Relaxed structures from a DFT study of W(CO)4 adsorbed on W(110)

They can include metastable forms and reference structures, such as a clean host or a free molecule. Learned potentials proposed many of the starting structures, and made any amorphous part.

A slab (C4O4W65), relaxed in rev-vdW-DF2 with the first 32 atoms held:
73
Lattice="10.9878 0 0 -3.6626 10.3594 0 0 0 25" pbc="T T F"
W 0 0 6
W 2.747 0 6
W 5.494 0 6
W 8.241 0 6
W -0.916 2.59 6
W 1.831 2.59 6
W 4.578 2.59 6
W 7.325 2.59 6
W -1.831 5.18 6
W 0.916 5.18 6
W 3.663 5.18 6
W 6.41 5.18 6
W -2.747 7.769 6
W 0 7.769 6
W 2.747 7.769 6
W 5.494 7.769 6
W 0.916 1.295 8.243
W 3.663 1.295 8.243
W 6.41 1.295 8.243
W 9.156 1.295 8.243
W 0 3.885 8.243
W 2.747 3.885 8.243
W 5.494 3.885 8.243
W 8.241 3.885 8.243
W -0.916 6.475 8.243
W 1.831 6.475 8.243
W 4.578 6.475 8.243
W 7.325 6.475 8.243
W -1.831 9.064 8.243
W 0.916 9.064 8.243
W 3.663 9.064 8.243
W 6.41 9.064 8.243
W 5.486 0.003 10.53
W 8.242 0.02 10.464
W 1.833 2.549 10.472
W 4.557 2.574 10.487
W 7.305 2.599 10.509
W 10.068 2.597 10.484
W 0.909 5.171 10.479
W 3.652 5.173 10.455
W 6.408 5.188 10.495
W 9.138 5.198 10.512
W -2.728 7.77 10.475
W 0.021 7.762 10.511
W 2.761 7.781 10.455
W 5.522 7.793 10.472
W -0.909 10.344 10.486
W -3.655 10.358 10.498
W 0.912 1.279 12.625
W -0.022 3.855 12.642
W 2.691 3.877 12.603
W 4.546 6.486 12.58
W -1.806 9.062 12.648
W 6.429 9.065 12.621
W 6.45 1.277 12.668
W 9.14 1.274 12.652
W 8.282 3.827 12.659
W -0.935 6.478 12.673
W 0.909 9.073 12.68
W 5.552 3.858 12.767
W 1.787 6.446 12.796
W 7.316 6.474 12.82
W 3.656 9.008 12.792
W 3.671 1.326 12.853
C 5.819 5.492 14.196
C 3.853 3.153 14.331
C 3.788 7.848 14.438
C 1.573 5.709 14.626
W 3.812 5.163 14.701
O 3.804 1.93 14.827
O 6.844 6.179 14.757
O 3.858 7.236 15.513
O 1.83 5.274 15.749
